Computed values

crystal & space group & case & functional & result \\
\hline
ZrNbCo$_4$ & F-43m & - & DFT (r2SCAN) & density of states within about 0.4 eV of the Fermi level 1.112 states/eV per atom; spin polarisation near the Fermi level 8.29 %; largest spin moment on one atom 1.484 μB \\
NbNi$_2$ & I4/mmm & - & AM05 & density of states within about 0.4 eV of the Fermi level 0.633 states/eV per atom \\
Ti$_2$Ge & I4/mcm & Al-on-Ge substitution, on 1 of 8 sublattice sites & DFT (PBEsol) & density of states within about 0.4 eV of the Fermi level 0.743 states/eV per atom \\
Sc$_6$SiSe$_3$S$_2$ & C2/m & - & hybrid DFT (HSE06) & density of states within about 0.4 eV of the Fermi level 0.353 states/eV per atom \\
TiTa6W & Pm-3 & Hf substituting for Ti, 1 in 4 & HSEsol & density of states within about 0.4 eV of the Fermi level 0.642 states/eV per atom \\
Sc$_2$SiS & Cmcm & neutral Sc vacancy (7-fold site), supercell size: 32 atoms & SOGGA & density of states within about 0.4 eV of the Fermi level 0.493 states/eV per atom \\
Sr$_3$FeSn$_2$O$_9$ & P-3m1 & - & PBEsol+SOC & density of states within about 0.4 eV of the Fermi level 0.244 states/eV per atom; largest spin moment on one atom 3.161 μB; largest orbital moment on one atom, in size 0.011 μB \\
Pt3B & P2221 & Ga substituting for B, 1 in 8 & DFT (PBEsol) & density of states within about 0.4 eV of the Fermi level 0.499 states/eV per atom \\
Sc$_2$Rh$_4$ZnGa & P4/mmm & neutral Zn antisite on the Rh site, supercell size: 32 atoms & DFT (PBEsol) & density of states within about 0.4 eV of the Fermi level 0.284 states/eV per atom \\
Ti$_2$Ta$_2$CoAl$_7$ & Imm2 & neutral Ti vacancy (site 1 of 2), supercell size: 24 atoms & hybrid DFT (HSE06) & density of states within about 0.4 eV of the Fermi level 0.318 states/eV per atom; spin polarisation near the Fermi level -0.09 %; net spin moment of the cell 3.286 μB; largest spin moment on one atom 1.939 μB \\
D03-ordered Fe$_3$Al & - & Ga-on-Fe substitution (next to 8 Fe), 4.17% Ga-doped & DFT (PBEsol) & density of states within about 0.4 eV of the Fermi level 1.020 states/eV per atom; spin polarisation near the Fermi level -27.98 %; net spin moment of the cell 42.93 μB; largest spin moment on one atom 2.429 μB \\
CuGeAsTe & R3m & Sn substituting for As, 1 in 7 & DFT (PBEsol) & density of states within about 0.4 eV of the Fermi level 0.277 states/eV per atom \\
BaMgPdZn & R3m & neutral Ba vacancy, 32-atom cell & hybrid DFT (HSE06) & density of states within about 0.4 eV of the Fermi level 0.449 states/eV per atom \\
Mg$_2$Cu$_3$Ge & P6$_3$/mmc & - & hybrid DFT (HSE06) & density of states within about 0.4 eV of the Fermi level 0.170 states/eV per atom \\
CaCo$_2$Si$_2$N & I4/mmm & B-on-N substitution, on 1 of 5 sublattice sites & hybrid DFT (HSE06) & density of states within about 0.4 eV of the Fermi level 0.296 states/eV per atom \\
Pt$_3$AuPd$_2$Cu$_6$ & I4mm & - & DFT (r2SCAN) & density of states within about 0.4 eV of the Fermi level 0.709 states/eV per atom; energy of mixing from Pt2PdCu3 and Au2PdCu3 in the P4/mmm structure -6.003 meV/atom \\